Computed values

nickel monoaluminide (NiAl) (Pm-3m, no. 221), unsupported (100) film with a thickness of 1.29 nm, made, 9 atomic layers, Al-terminated on both sides, ordered Cl adlayer of 6.1 atoms/nm² on the top surface, T = 300 K, transport along [010] by PBEsol on rescaled r2SCAN geometries (remark: not checked against measurements) => ballistic conductance per unit width G/W 14.4 G₀/nm, ballistic conductance per unit cross-sectional area 0.864 ×10¹⁵ S/m², ballistic conductance per unit area relative to bulk 0.868, conductivity relative to bulk at the same constant relaxation time 0.761, ballistic conductance relative to the clean film along the same crystal direction 0.903
ruthenium monoaluminide (RuAl) (Pm-3m, no. 221), unsupported (110) film with a thickness of 2.95 nm, made, 14 atomic planes, ordered array of 7.9 N adatoms per nm² on the upper surface, at 300 K, current flow in the [001] direction by PBEsol on rescaled r2SCAN geometries (remark: not checked against measurements; functionals differ widely on its moments) => ballistic conductance per unit width G/W 42.0 G₀/nm, ballistic conductance per unit cross-sectional area 1.10 ×10¹⁵ S/m², ballistic conductance per unit area relative to bulk 0.862, conductivity relative to bulk at the same constant relaxation time 0.648, ballistic conductance relative to the clean film along the same crystal direction 0.920
Ag (Fm-3m), free-standing 0.47 nm thick (111) film, 2 atomic layers, 300 K, current along [10-1] by PBEsol on rescaled r2SCAN geometries (remark: not checked against measurements) => ballistic conductance per width G/W at -0.2 eV relative to the Fermi level 5.73 G₀/nm, ballistic conductance per width G/W at -0.1 eV relative to the Fermi level 5.94 G₀/nm, ballistic conductance per width G/W at +0.1 eV relative to the Fermi level 6.12 G₀/nm, ballistic conductance per width G/W at +0.2 eV relative to the Fermi level 6.01 G₀/nm
IrAl (Pm-3m), free-standing 2.96 nm thick (110) film, 14 atomic layers, 300 K, current along [1-10] by r2SCAN (remark: not checked against measurements) => ballistic conductance per unit width G/W 9.89 G₀/nm, ballistic conductance per unit cross-sectional area 0.259 ×10¹⁵ S/m², ballistic conductance per unit area relative to bulk 0.844, conductivity relative to bulk at the same constant relaxation time 0.672
cobalt metal (Co) (P63/mmc, no. 194), unsupported (10-10) film with a thickness of 1.06 nm, made, thickness 10 atomic layers, two Co-terminated surfaces, each cut 0.71 Å above the underlying layer, T = 300 K, I ∥ [0001] by RPBE on rescaled PBEsol geometries (remark: not checked against measurements) => ballistic conductance per unit width G/W 13.9 G₀/nm, ballistic conductance per unit cross-sectional area 0.991 ×10¹⁵ S/m², ballistic conductance per unit area relative to bulk 0.742, conductivity relative to bulk at the same constant relaxation time 0.679, majority-spin fraction of the ballistic conductance 40 %
iridium (Ir) (Fm-3m, no. 225), unsupported (110) film with a thickness of 1.77 nm, made, 13 monolayers, 300 K, transport along [1-10] by PBEsol on rescaled r2SCAN geometries (remark: not checked against measurements) => ballistic conductance per unit width G/W 34.0 G₀/nm, ballistic conductance per unit cross-sectional area 1.50 ×10¹⁵ S/m², ballistic conductance per unit area relative to bulk 0.732, conductivity relative to bulk at the same constant relaxation time 0.556
dinickel silicide (Ni2Si) (Pnma, no. 62), unsupported (001) film with a thickness of 0.7 nm, made, 12-atomic-layer slab, both surfaces Ni-terminated, unrelaxed spacing of 0.64 Å to the subsurface Si layer, T = 300 K, transport along [010] by r2SCAN (remark: not checked against measurements) => ballistic conductance per width G/W at -0.2 eV relative to the Fermi level 5.89 G₀/nm, ballistic conductance per width G/W at -0.1 eV relative to the Fermi level 5.48 G₀/nm, ballistic conductance per width G/W at +0.1 eV relative to the Fermi level 6.00 G₀/nm, ballistic conductance per width G/W at +0.2 eV relative to the Fermi level 6.92 G₀/nm
molybdenum monophosphide (MoP) (P-6m2, no. 187), unsupported (0001) film with a thickness of 4.93 nm, made, 31 atomic layers, Mo-terminated on both sides, T = 300 K, transport along [1-100] by PBEsol on rescaled r2SCAN geometries (remark: not checked against measurements) => ballistic conductance per unit width G/W 38.7 G₀/nm, ballistic conductance per unit cross-sectional area 0.612 ×10¹⁵ S/m², ballistic conductance per unit area relative to bulk 0.987, conductivity relative to bulk at the same constant relaxation time 0.778
PtSi (Pnma), free-standing 0.6 nm thick (001) film, 8 atomic layers, both faces Si-terminated and cut 0.66 Å above the next Pt layer, 300 K, current along [010] by PBEsol on rescaled r2SCAN geometries (remark: not checked against measurements) => ballistic conductance per width G/W at -0.2 eV relative to the Fermi level 7.45 G₀/nm, ballistic conductance per width G/W at -0.1 eV relative to the Fermi level 6.97 G₀/nm, ballistic conductance per width G/W at +0.1 eV relative to the Fermi level 6.74 G₀/nm, ballistic conductance per width G/W at +0.2 eV relative to the Fermi level 6.39 G₀/nm
cobalt monoaluminide (CoAl) (Pm-3m, no. 221), unsupported (111) film with a thickness of 0.73 nm, made, 9 atomic layers, Al-terminated on both sides, T = 300 K, transport along [10-1] by PBEsol (remark: not checked against measurements) => ballistic conductance per width G/W at -0.2 eV relative to the Fermi level 8.20 G₀/nm, ballistic conductance per width G/W at -0.1 eV relative to the Fermi level 7.52 G₀/nm, ballistic conductance per width G/W at +0.1 eV relative to the Fermi level 6.40 G₀/nm, ballistic conductance per width G/W at +0.2 eV relative to the Fermi level 5.91 G₀/nm
Cu (Fm-3m), free-standing 0.76 nm thick (110) film, 6 atomic layers, with 5.5 O atoms/nm² adsorbed in an ordered layer on the top face, 300 K, current along [1-10] by RPBE on rescaled r2SCAN geometries (remark: not checked against measurements) => ballistic conductance per width G/W at -0.2 eV relative to the Fermi level 4.94 G₀/nm, ballistic conductance per width G/W at -0.1 eV relative to the Fermi level 6.58 G₀/nm, ballistic conductance per width G/W at +0.1 eV relative to the Fermi level 6.25 G₀/nm, ballistic conductance per width G/W at +0.2 eV relative to the Fermi level 6.44 G₀/nm
niobium monoarsenide (NbAs) (I41md, no. 109), unsupported (001) film with a thickness of 0.59 nm, made, asymmetric slab of 4 atomic layers, ordered H adlayer (8.3 atoms/nm²) on the Nb-terminated top surface, 300 K, transport along the higher-conductivity in-plane <100> direction by RPBE on rescaled r2SCAN geometries (remark: not checked against measurements; functionals differ widely on its moments) => ballistic conductance per unit width G/W 3.49 G₀/nm, ballistic conductance per unit cross-sectional area 0.455 ×10¹⁵ S/m², ballistic conductance per unit area relative to bulk 8.51, conductivity relative to bulk at the same constant relaxation time 5.52, majority-spin fraction of the ballistic conductance 52 %, ballistic conductance relative to the clean film along the same crystal direction 1.26
columbium (Nb) (Im-3m, no. 229), unsupported (111) film with a thickness of 1.15 nm, made, 12 monolayers, 300 K, transport along [10-1] by PBEsol on rescaled r2SCAN geometries (remark: not checked against measurements; functionals differ widely on its moments) => ballistic conductance per width G/W at -0.2 eV relative to the Fermi level 12.3 G₀/nm, ballistic conductance per width G/W at -0.1 eV relative to the Fermi level 8.28 G₀/nm, ballistic conductance per width G/W at +0.1 eV relative to the Fermi level 7.71 G₀/nm, ballistic conductance per width G/W at +0.2 eV relative to the Fermi level 8.30 G₀/nm
nickel monosilicide (NiSi) (Pnma, no. 62), unsupported (010) film with a thickness of 0.67 nm, made, 4 atomic planes, ordered array of 3.5 H adatoms per nm² on the upper surface, at 300 K, current flow in the [001] direction by PBEsol on rescaled r2SCAN geometries (remark: not checked against measurements) => ballistic conductance per width G/W at -0.2 eV relative to the Fermi level 3.14 G₀/nm, ballistic conductance per width G/W at -0.1 eV relative to the Fermi level 2.79 G₀/nm, ballistic conductance per width G/W at +0.1 eV relative to the Fermi level 2.55 G₀/nm, ballistic conductance per width G/W at +0.2 eV relative to the Fermi level 3.62 G₀/nm
WSi2 (I4/mmm), free-standing 0.59 nm thick (101) film, 6 atomic layers, both faces Si-terminated and cut 0.99 Å above the next W layer, 300 K, current along [010] by PBEsol on rescaled r2SCAN geometries (remark: not checked against measurements) => ballistic conductance per width G/W at -0.2 eV relative to the Fermi level 6.31 G₀/nm, ballistic conductance per width G/W at -0.1 eV relative to the Fermi level 6.99 G₀/nm, ballistic conductance per width G/W at +0.1 eV relative to the Fermi level 4.96 G₀/nm, ballistic conductance per width G/W at +0.2 eV relative to the Fermi level 3.39 G₀/nm
nickel disilicide (NiSi2) (Fm-3m, no. 225), unsupported (111) film with a thickness of 0.62 nm, made, 6-atomic-layer slab, both surfaces Si-terminated, unrelaxed spacing of 0.78 Å to the subsurface Ni layer, T = 300 K, transport along [1-21] by r2SCAN (remark: not checked against measurements; a slightly lower magnetic state may exist) => ballistic conductance per width G/W at -0.2 eV relative to the Fermi level 3.59 G₀/nm, ballistic conductance per width G/W at -0.1 eV relative to the Fermi level 3.56 G₀/nm, ballistic conductance per width G/W at +0.1 eV relative to the Fermi level 5.53 G₀/nm, ballistic conductance per width G/W at +0.2 eV relative to the Fermi level 5.41 G₀/nm